Calculations on tetragonal intermetallic BaAu6Al (P4/mmm, no. 123) with DFT-r2SCAN yield an Au–Al nearest-neighbor distance of 2.61 Å, an Au–Au nearest-neighbor distance of 2.72 Å and a Ba–Au nearest-neighbor distance of 3.33 Å.